First-principles data

Task: estimate the DFT-LDA result for orthorhombic In$_6$Al$_2$As$_5$PSb$_2$ in Imm2.
Answer: ΔE$_{mix}$ vs. Amm2 In$_3$AlP$_3$Sb and Amm2 In$_3$AlAs$_3$Sb 1.468 meV per atom